Computed values

Within HSE, monoclinic TmHfF7 (space group P21) (remark: 4f levels left out) is found to have a calculated minimum direct band gap of 9.20 eV, a calculated Eg^SOC of 9.10 eV and a calculated smallest same-k valence-to-conduction gap with SOC of 9.12 eV.

triclinic ScAlV2O6 (space group P1) was studied in r2SCAN+U, where its net spin moment equals 0.40 Bohr magnetons per atom.

Within r2SCAN+rVV10, triclinic C18H34MnN4O14 (space group P-1) is found to have a hull distance of 94 meV/atom, a cohesive energy per atom of 4.57 eV/atom and a crystal density of 1.54 g/cm^3.

Within r²SCAN, tetragonal SrTiPd2 (space group P4/mmm) is found to have a g(EF) of 0.72 per eV per atom.

hexagonal Sc4AlN2S (space group P-6m2) was studied in r²SCAN, where its Sc 3d orbital occupancy per atom equals 1.6, its barycentre of the filled part of the Sc 3d band referenced to the Fermi energy equals -2.82 eV, its Al 3p orbital occupancy per atom equals 2.4, its barycentre of the filled part of the Al 3p band referenced to the Fermi energy equals -1.88 eV, its N 2p orbital occupancy per atom equals 4.2 and its barycentre of the filled part of the N 2p band referenced to the Fermi energy equals -4.11 eV.

Within r2SCAN+rVV10, rhombohedral YBiTe3 (space group R3m) is found to have a formation energy from the elements of -0.95 eV/atom.

Li2CeS3 (space group C2/m) was studied in r2SCAN shifted to the HSE06 gap, where its calculated E_onset − Eg equals 0.13 eV, its direct absorption onset at α = 10 μm⁻¹ equals 2.56 eV, its direct absorption coefficient at 589 nm equals 0.00 per μm and its ideal solar cell efficiency for a 0.5 μm thick absorber with direct absorption only equals 12.9 %.

trigonal Ba3InSn8 (space group P3m1) was studied in r²SCAN (remark: metallic, and in good metals electrons carry most of the heat), where its Pugh's ratio B/G equals 1.39, its longitudinal speed of sound equals 2.67 km/s, its transverse speed of sound equals 1.62 km/s, its average elastic wave velocity vm equals 1.79 km/s, its Debye temperature θD equals 168 K and its minimum lattice thermal conductivity equals 0.33 W/mK.

Within r²SCAN, LiMgPdF6 (space group P42nm) is found to have a net spin moment of 0.11 Bohr magnetons per atom.

Within r2SCAN+rVV10, monoclinic SrMgSn2Se4 (space group P2/m) is found to have an elastic tensor component C44 of 39.6 GPa, an elastic tensor component C55 of 42.2 GPa, an elastic tensor component C66 of 30.3 GPa, an elastic tensor component C15 of -14.9 GPa, an elastic tensor component C25 of 14.8 GPa and an elastic tensor component C35 of 1.2 GPa.

Within HSE, Na3Ni2SnO6 (space group P-1) is found to have a calculated minimum direct band gap of 2.11 eV and a calculated Eg^SOC of 2.05 eV.

SrCa3Rh (space group Pm-3m) was studied in r²SCAN, where its volume magnetization μ0M equals 0.053 T and its spin polarization of the density of states at the Fermi level equals 11 %.

monoclinic Sr2SiO4 was studied in r2SCAN shifted to the HSE06 gap, where its direct absorption onset at α = 1 μm⁻¹ equals 6.96 eV, its calculated E_onset − Eg equals 0.62 eV, its direct absorption onset at α = 10 μm⁻¹ equals 7.58 eV, its direct absorption coefficient at 589 nm equals 0.00 per μm and its ideal solar cell efficiency for a 0.5 μm thick absorber with direct absorption only equals 0.0 %.

Within r²SCAN, monoclinic Y2W4Al3C3 (space group C2/c) is found to have a mean atomic volume of 15.0 Å³ per atom.

In the lab, Gd2Si2O7 (P-1) shows a density of 6 g/cm³ (triclinic). Within r²SCAN, triclinic Gd2Si2O7 is found to have a hull distance of 0.0 meV/atom, a cohesive energy per atom of 6.83 eV/atom and a crystal density of 5.91 g/cm^3.

C18H18ClN3O4 (space group P1) was studied in r2SCAN+SOC, where its valence-band spin-splitting energy equals 2 meV and its conduction-band spin splitting equals 0.00 meV.

Within r²SCAN, tetragonal Ti4WCo5 (space group P4/mmm) is found to have an average net Bader charge per Ti atom of 1.33 e, an average net Bader charge per W atom of 0.23 e and an average net Bader charge per Co atom of -1.11 e.

rhombohedral Cs3MnZr7Cl20 (space group R-3c) was studied in HSE, where its calculated minimum direct band gap equals 1.99 eV and its calculated Eg^SOC equals 1.95 eV.

Iridium-193 Mössbauer spectra of tetragonal Li2IrPtCd2In2 (space group P-4m2) was studied in r²SCAN, where its isomer shift at Ir nuclei with respect to a metallic Ir absorber equals -0.41 mm/s.

Within r²SCAN, orthorhombic ScTi2Ir2 (space group Cmcm) is found to have an average Bader volume per Sc atom of 9.9 Å³, an average Bader volume per Ti atom of 11.7 Å³ and an average Bader volume per Ir atom of 23.4 Å³.

hexagonal Zr5Al4 (space group P63/mcm) was studied in r²SCAN, where its real part of the dielectric function at 633 nm equals -0.84 and its imaginary part of the relative permittivity at 633 nm equals 20.

rhombohedral BaSn2Sb2 (space group R-3m) was studied in r2SCAN+rVV10, where its Ba 5p orbital occupancy per atom equals 6.0, its barycentre of the filled part of the Ba 5p band referenced to the Fermi energy equals -14.52 eV, its Sn 5s orbital occupancy per atom equals 1.8, its barycentre of the filled part of the Sn 5s band referenced to the Fermi energy equals -6.98 eV, its Sn 5p orbital occupancy per atom equals 2.2 and its barycentre of the filled part of the Sn 5p band referenced to the Fermi energy equals -3.32 eV.

Within r²SCAN, monoclinic Zr3C2N (space group C2/c) is found to have a principal EFG component Vzz at the N site of 0.29 ×10²¹ V/m², a N-site field-gradient asymmetry parameter of 0.04, a magnitude of e²qQ/h at the N site of 0.144 MHz and a highest nuclear quadrupole resonance frequency of nitrogen of 0.109 MHz.

monoclinic Rb2ZrMo3O12 (space group C2/c) was studied in r²SCAN, where its O 2p orbital occupancy per atom equals 4.8 and its occupied O 2p band centre relative to the VBM equals -1.75 eV.